First-principles data

With ωB97M-V//PBE0-D3(BJ), we obtain for gaseous Ni(guan)2 (guan: N,N'-diisopropyl-2-dimethylamidoguanidinato) (remark: a ground state's spin is unsure) a ΔE$_{ST}$ (E$_T$ − E$_S$) of 15.2 kJ/mol.